Calculated properties

Formula	System	Theory	Remark	(0/-1) charge transition level above the VBM of 4H-SiC [eV]
unsaturated bond on a C atom bonded to three Si atoms, close to the interface of SiO2 on 4H-SiC(11-20)	Δz = 0.9 Å into 4H-SiC from interface 1	TASK	one site in one model; the same calculation in HSE06 failed its lab check	1.46